Computed values

r²SCAN with HSE06 band edges predicts that Si (001) covered by Ru2Si, with interfacial As (remark: this method failed its lab check) has an n-type SBH of 0.47 eV and a p-type SBH of 0.65 eV.

r²SCAN+rVV10 with HSE06 band edges predicts that the Al2O3 (100) (β-gallia structure)/Au (111) interface has an n-type SBH of 3.64 eV. In experiments on Au on Al2O3 (amorphous), the Schottky barrier for electrons is 4.1 eV (ALD film on (100) Si, not crystallized, internal photoemission).

r²SCAN+rVV10 with HSE06 band edges gives tetragonal Cu2CdSnS4 (001) contacted by L12 NbIr3 (100) (remark: this method failed a lab check: a barrier's change between two metals on one substrate) an n-type SBH of 0.56 eV and a p-type SBH of 0.51 eV.

r²SCAN+rVV10 with HSE06 band edges predicts that tetragonal Tb2O2Te (102) contacted by hexagonal Mg (10-11) (remark: this method failed a lab check: a barrier's change between two metals on one substrate; 4f levels left out) has an n-type SBH of 0.20 eV and a p-type SBH of 1.56 eV.

r²SCAN with hybrid band edges gives amorphous Al0.6Si0.4O0.38N0.88 on GaSb (remark: a learned potential made the glass; this method failed its lab check) a ΔE_c (Al0.6Si0.4O0.38N0.88 relative to GaSb) of 2.067 eV and a ΔE_v (GaSb relative to Al0.6Si0.4O0.38N0.88) of 2.385 eV.

r²SCAN+rVV10 with HSE06 band edges predicts that hexagonal K3As (10-10) contacted by cubic Ca (111) (remark: this method failed a lab check: a barrier's change between two metals on one substrate) has an n-type SBH of 0.10 eV and a p-type SBH of 0.63 eV.

r²SCAN with HSE06 band edges predicts that c-BN (001) covered by ScNiGa2 (remark: this method failed its lab check) has an n-type SBH of 3.69 eV and a p-type SBH of 2.09 eV.

r²SCAN with HSE06 band edges predicts that AlGaN2 (0001) covered by YC2 (remark: this method failed its lab check) has an n-type SBH of 1.06 eV and a p-type SBH of 3.12 eV.

r²SCAN with HSE06 band edges predicts that ScRh3 on GaN(10-10) (remark: this method failed its lab check) has an n-type SBH of 1.01 eV and a p-type SBH of 2.14 eV.

r²SCAN with HSE06 band edges predicts that α-Ga2O3 (0001) covered by ScZn (remark: this method failed its lab check) has an n-type SBH of -0.15 eV and a p-type SBH of 4.78 eV.

r²SCAN with HSE06 band edges predicts that AlP (110) covered by Nb (remark: this method failed a lab check: a barrier's change between two contacts on one III–V crystal; this method failed a lab check: a barrier's change between two nitrides or other such compounds on Si or Ge) has an n-type SBH of 0.54 eV and a p-type SBH of 1.72 eV.

r²SCAN with HSE06 band edges gives AlSb (110) covered by K (remark: this method failed a lab check: a barrier's change between two contacts on one III–V crystal; this method failed a lab check: a barrier's change between two nitrides or other such compounds on Si or Ge) an n-type SBH of 0.71 eV and a p-type SBH of 0.86 eV.